Computed values

crystal, symmetry, method, DMC correction to E_coh [eV atom⁻¹]
Ba2BeN2, C2/m, "diffusion Monte Carlo on cohesion (with LDA's fixed nodes, against r2SCAN)", -0.18